First-principles data

Within r²SCAN, Zr₁₂Al₅InN₆ (space group P-62m, No. 189) is found to have a density of states within about 0.4 eV of the Fermi energy of 0.371 states/eV per atom and an alloy formation enthalpy from the P63/mmc parent compounds Zr₂InN and Zr₂AlN of 3.069 meV per atom.

Within DFT-LDA, Zn_Si[0] in CaZn₂AlSi (space group I-4m2, No. 119) (25-atom host supercell) is found to have a density of states within about 0.4 eV of the Fermi energy of 0.272 states/eV per atom.

Within r²SCAN, Ag2CuSn (space group P4/mmm) is found to have a density of states within about 0.4 eV of the Fermi energy of 0.280 states/eV per atom.

Within r²SCAN, Lu substituting for Ti in Ti2Rh (space group I4/mmm) (1 in 18) is found to have a density of states within about 0.4 eV of the Fermi energy of 0.651 states/eV per atom.